First-principles data

Within r²SCAN, Ba4EuPd3O12 [C2/m] is found to have a spin polarization of the current of 99 %.

Within r²SCAN+U, NpPu2F11 [Ibam, #72] is found to have a spin polarization of the current of 100 %.